Calculated properties

- C$_{8}$H$_{10}$ (space group Pbca), -1.5% isotropic strain within the (100) plane: SG4 calculated lowest direct band-gap energy E$_{dir}$ 5.759 eV
- trigonal Li2TiI6 (space group P-31m, #162): r2SCAN-L calculated lowest direct band-gap energy E$_{dir}$ 1.048 eV
- LaBiO$_{3}$ (space group P$\bar{3}$m1): rMGGAC calculated lowest direct band-gap energy E$_{dir}$ 3.028 eV
- GaAl$_{2}$P$_{3}$ (space group P3m1): GLLB-SC calculated lowest direct band-gap energy E$_{dir}$ 3.275 eV
- ordered Cd$_{0.625}$Hg$_{0.375}$Se$_{0.75}$Te$_{0.25}$ (space group R3m): HSE06 calculated lowest direct band-gap energy E$_{dir}$ 0.173 eV
- ordered W$_{0.75}$Mo$_{0.25}$O$_{3}$ (space group I4mm), +2% isotropic strain within the (110) plane: PBE0 calculated lowest direct band-gap energy E$_{dir}$ 2.136 eV
- Pb$_{4}$SnTe$_{5}$ (space group Imm2), in the Cd$_{4}$SnTe$_{5}$ lattice: PBEsol (remark: doubtful: the gap is so narrow that the bands may be crossed or inverted) calculated lowest direct band-gap energy E$_{dir}$ 0.401 eV; vs measured: Pb0.8Sn0.2Te (alloy, Fm-3m): band gap 0.21 eV (300 K, p-type, electrolyte contact, near-surface region, capacitance-voltage extrapolation)
- La$_{2}$Hf$_{2}$SiO$_{9}$ (space group C2/m), in the La$_{2}$Ti$_{2}$SiO$_{9}$ lattice: PBEsol calculated lowest direct band-gap energy E$_{dir}$ 3.826 eV